Simulation summary

- silicon, substitutional Ag (Ag(Si)), charge -2, spin 1/2, about C1 symmetry, nucleus: Si with 3 Si at 2.32 to 2.36 Å and 1 Ag at 2.44 Å, with the most spin: r2SCAN on HSE06 geometries spin density integrated over the atom's Voronoi cell 0.245 electrons